DFT results

When SiC (space group P6_3mc) (6H polytype, in shear on (10-10) along [-12-10], other stresses relaxed) is calculated with r2SCAN, the relative volume change at 1.4% shear strain is 0.0 %, the relative volume change at 3.5% shear strain is 0.0 %, the relative volume change at 7% shear strain is 0.0 %, the relative volume change at 10.5% shear strain is 0.0 %, the relative volume change at 14% shear strain is 0.0 % and the relative volume change at 17.5% shear strain is -0.1 %.
When an O atom (bonded to 2 Ga and 1 Zn; 3.10 Å from the defect) at an O vacancy (charge 0; the missing O was bonded to 2 Ga and 1 Zn; nearest metals Ga at 1.6 Å, Zn at 1.7 Å, Ga at 2.2 Å, Ga at 2.6 Å and In at 3.3 Å) in amorphous In-Ga-Zn oxide (In:Ga:Zn = 1:4:1) is calculated with r2SCAN (remark: such values missed their lab check; a learned potential made the glass), the ¹⁷O C_Q is 5.81 MHz and the EFG asymmetry parameter η is 0.29.
When a Si atom (in C3H9Si; bonded to 3 C, and to O of the surface) of reacted SiMe3Cl (split into C3H9Si (on O) and Cl (on Pt)) on Pt(111) with one fcc-bound O atom per four top-layer Pt atoms (2×2 periodicity) (coverage 0.94 per nm²) is calculated with r2SCAN ΔSCF on r2SCAN+rVV10 geometries (remark: its lab check passed, but had no case like this; other products may be lower), the Si 2p3/2 core-level binding energy relative to E_F (calibrated against one experimental peak) is 99.98 eV.
We ran r2SCAN on a tin dopant on a zinc site (Sn_Zn) in ZnSe (charge +2, atom: Sn with 4 Se at 2.56 Å, part of the defect) and found that its net Bader charge on Sn in the ground state is 1.25 e.